ZrPt₄Hg₂Au₂ in Imm2, orthorhombic by WC (remark: doubtful: it includes the strain energy of another functional's geometry) => ΔE_mix vs. I4/mmm ZrPt₄Au₄ and I4/mmm ZrPt₄Hg₄ -11.35 meV per atom